Simulation summary

At the ωB97M-V//r²SCAN+rVV10 with a CCSD(T) cluster correction level, the reaction SiCl3* + H* → SiCl2* + HCl(g) (elimination from an adsorbed fragment; the group's Cl leaves with the other site's H, and its Si atom bonds to that site) at the two atoms of one dimer (Si-SiCl3 and Si-H) on otherwise H-covered Si(001) with a (2×1) reconstruction (2.36 nm² surface cell) (remark: not checked against measurements) shows a ΔE‡ of 3.33 eV and a reverse activation energy from the adsorbed products of 1.07 eV. At the RPBE//r²SCAN+rVV10 level, the reaction Cl* + H* → HCl(g) (recombinative desorption) at neighbouring atoms of two dimers in one row (Ge-Cl and Ge-H) on otherwise clean Si(001)-2×1, with its top layer of Ge (2.36 nm² cell) (remark: r2SCAN+rVV10 missed its lab check on barriers) shows a ΔE‡ of 1.13 eV, a reverse activation energy from the adsorbed products of 0.01 eV and a max(E_j − E_i) over all states i and later states j of the reaction path, including the desorbed state of 1.14 eV. At the ωB97M-V//r²SCAN+rVV10 level, the reaction O-AlMe2* + N2H4 → O-AlMe(NHNH2)* + CH4 (co-reactant's ligand exchange; following O-H* + AlMe3 → O-AlMe2* + CH4; the grafted Al is bonded to one O and one OH of the surface) on α-cristobalite SiO2(101) terminated by 4.9 non-geminal single silanol groups per nm² (1.63 nm² surface cell) (remark: r2SCAN+rVV10 missed its lab check on barriers) shows a transition-state energy relative to the adsorbed state of 1.06 eV, an apparent barrier referenced to separated reactants of -0.01 eV and a reverse activation energy from the adsorbed products of 0.63 eV. According to HSE06-D3(BJ)//r²SCAN+rVV10, the reaction AsH3 → AsH2* + H* on amorphous HfO2 with 6.7 OH per nm² (1.19 nm² cell) (remark: r2SCAN+rVV10 missed its lab check on barriers; one patch of a glass that a learned potential made) has a ΔE‡ (from the adsorbed state) of 2.02 eV and a transition-state energy referenced to the reactants at infinite separation of 1.33 eV. According to HSE06-D3(BJ)//r²SCAN+rVV10, the reaction O-H* + Mo(NtBu)2(NMe2)2 → O-Mo(NtBu)2(NMe2)* + HNMe2 (Mo(NtBu)2(NMe2)2 = bis(tert-butylimido)bis(dimethylamido)molybdenum) at a full inhibitor layer of butylphosphonic acid (bound by BuPO3H2 + OH* → PC4H10O3* + H2O; 5.4 per nm²) on amorphous Al2O3 with 7.2×10¹⁴ OH/cm² (1.11 nm² supercell) (remark: not checked against measurements; crowded by its periodic images; from a constrained structure, not a true saddle; one patch of a glass that a learned potential made; the reference layer relaxed to a lower form; the slab has a lower form) has a ΔE‡ (from the adsorbed state) of 18.43 eV. At the r²SCAN+rVV10 level, the reaction O-H* + HfCl4 → O-HfCl3* + HCl (first ligand exchange) on Ge(100)-(2×1), with one OH and one H on each dimer, and every OH on the same side of the row (1.28 nm² cell) (remark: this method missed its lab check on barriers) shows a transition-state energy relative to the adsorbed state of 0.87 eV, an apparent barrier referenced to separated reactants of -0.79 eV, a reverse activation energy from the adsorbed products of 0.06 eV and a max(E_j − E_i) over all states i and later states j of the reaction path, including the desorbed state of 0.96 eV.